Calculated properties

amorphous Ga-Zn-O with Ga:Zn = 5:1, O atom (neighbours Ga at 1.86 Å (which has 4 O), Ga at 1.86 Å (4 O), Ga at 1.90 Å (4 O)), defect-free, quenched sample 7, 1 eV broadening, energy scale calibrated to ZnO's measured peak by r2SCAN with half a core hole (remark: such values missed their lab check; a learned potential made the glass) → E_onset (O K-edge, σ = 0.25 Mb) 533.46 eV, centroid energy of the O K-edge absorption spectrum between 528 and 548 eV 539.39 eV, O K-edge absorption peak energy (single peak) 537.8 eV
amorphous In-Ga-O with In:Ga = 2:1, O atom (neighbours Ga at 2.08 Å (which has 5 O), In at 2.17 Å (4 O), In at 2.25 Å (5 O), In at 2.32 Å (6 O); 3.05 Å from the defect) at an O vacancy (charge +2; the missing O was bonded to 3 In; nearest metals In at 2.3 Å, In at 2.6 Å, Ga at 2.9 Å, In at 3.3 Å and Ga at 3.4 Å), 1 eV broadening, energy scale calibrated to ZnO's measured peak by LAK with a full core hole on r2SCAN geometries (remark: such values missed their lab check; a learned potential made the glass) → E_onset (O K-edge, σ = 0.25 Mb) 530.60 eV, centroid energy of the O K-edge absorption spectrum between 528 and 548 eV 538.02 eV, 1st peak energy in O K-XANES (of 3 peaks) 532.1 eV, energy position of oxygen K-edge XANES peak 2 of 3 534.2 eV, energy of the 3rd of 3 peaks in the O K-edge XAS spectrum 539.5 eV
amorphous InGaZnO4 of low density (4.75 g/cm³), O atom (neighbours Ga at 1.87 Å (which has 5 O), Ga at 1.87 Å (4 O), Ga at 1.96 Å (5 O)), defect-free, quenched sample 7, 1 eV broadening, energy scale calibrated to ZnO's measured peak by r2SCAN with half a core hole (remark: such values missed their lab check; a learned potential made the glass) → E_onset (O K-edge, σ = 0.25 Mb) 533.46 eV, centroid energy of the O K-edge absorption spectrum between 528 and 548 eV 539.28 eV, 1st peak energy in O K-XANES (of 2 peaks) 537.6 eV, energy position of oxygen K-edge XANES peak 2 of 2 538.9 eV
amorphous In-Ga-Zn oxide (In:Ga:Zn = 1:2:1), O atom (neighbours Ga at 1.82 Å (which has 4 O), Ga at 1.88 Å (4 O), Zn at 2.03 Å (5 O); 3.13 Å from the defect) at an O vacancy (charge 0; the missing O was bonded to 2 Ga and 1 Zn; nearest metals Ga at 1.6 Å, Ga at 1.9 Å, Zn at 2.6 Å, Ga at 3.0 Å and Ga at 3.1 Å), 1 eV broadening, energy scale calibrated to ZnO's measured peak by r2SCAN with a full core hole (remark: such values missed their lab check; a learned potential made the glass) → E_onset (O K-edge, σ = 0.25 Mb) 532.36 eV, centroid energy of the O K-edge absorption spectrum between 528 and 548 eV 538.67 eV, 1st peak energy in O K-XANES (of 2 peaks) 534.0 eV, energy position of oxygen K-edge XANES peak 2 of 2 537.8 eV